compound  space group  method  remark  formation enthalpy [eV per atom]  observed
Zn₃HgSeTe₃  R3m  PBEsol  -  -0.36  -
Ga₄InAs₅  Imm2  r2SCAN  -  -0.43  -
InGa3N4  P-4m2  PET-MAD-S 1.6 (machine-learned potential)  -  -0.50  -
MoTaN  P4/nmm  TPSS  -  -0.80  -
Ca₂PCl  R3̄m  LDA  -  -1.82  -
ZnLa₂O₂  I4/mmm  LDA  -  -2.49  -
ZnN₆  C2  optB88-vdW  doubtful: it includes the strain energy of another functional's geometry  0.28  ZnN6 (phase not stated): formation enthalpy = 52 kcal/mol (298.15 K)
SnHf₂S₆  P3̄m1  rVV10  -  -1.30  -
NaMgP  R-3m  r2SCAN  -  -0.75  -
TaW2N3  R32  PBEsol  -  -0.66  -
SnGe2SiS8  P-4  LDA  doubtful: it includes the strain energy of another functional's geometry  -0.48  -
AlCaSi  P4/nmm  r2SCAN  -  -0.35  -
GaAsO4  F-43m  RPA@r2SCAN  -  -1.60  GaAsO4 (P3121): formation enthalpy = -240.6 kcal/mol, or -1.739 eV/atom (298 K)
GaZn₃ScSe₆  R3m  PBEsol  -  -0.82  -
AlNaSi  P6₃/mmc  vdW-DF3-opt2  -  0.00  -
Cd₄CsP₃  P4/mmm  PBEsol  -  -0.18  -
CsHF  C2/m  PET-MAD-S 1.6 (machine-learned potential)  -  -1.86  -
Cd₃MgSeTeS₂  Amm2  BEEF-vdW  -  -0.75  -
In₂GaB₂As₅  Cm  rev-vdW-DF2  doubtful: it includes the strain energy of another functional's geometry  0.10  -
SnAl₂Fe₃  P3̄m1  MACE-MPA-0 (machine-learned potential)  -  -0.09  -
W2P3  P-6m2  LAK  -  -0.33  -
Cd₇S₄Se₃  R3m  r2SCAN+D4  -  -0.80  -
MoW₂Ta₂  I4mm  PET-OMAD-S (machine-learned potential)  -  -0.11  -
In₃Sc₄N₇  R3m  PET-OMat-S+D3(BJ) (machine-learned potential)  -  -1.15  -
ZnAg₂GeTe₄  I4̄2m  LDA  -  -0.08  -
MnNb₂Ti  Immm  RPA@r2SCAN  -  -0.06  -
Al₅In₂P₃As₄  R3m  vdW-DF3-opt2  doubtful: it includes the strain energy of another functional's geometry  -0.43  -
Au₃Mg₂Sb  P3̄m1  PBEsol  -  -0.36  -
Sc₃GeTe₂  Immm  N12  -  -0.99  -
AuInSe2  C2  WC  -  -0.27  -
PbCr₅  Cmmm  BEEF-vdW  doubtful  0.49  -
In₂Ag₂Se₃Te  C2  r2SCAN  -  -0.49  -